Calculated properties

HSE06 gives ordered inverse spinel Zn2SnO4 (space group P4122) a computed band gap Eg of 3.28 eV.
r²SCANh gives indium tungsten oxide (In6WO12) (space group R-3) a computed band gap Eg of 3.62 eV.
HSE06 predicts that Mo13O33 (space group C2) has a computed band gap Eg of 0.00 eV.
DD-r²SCANH with spin-orbit coupling predicts that SiSeS (space group P21/c) has a computed band gap Eg of 4.20 eV.